Simulation summary

Ag2MgSiO4 (space group I-4)
functional: HSE06 with spin-orbit coupling where it matters, at 300 K
density-of-states mass of the electrons in HSE06: 0.40 mₑ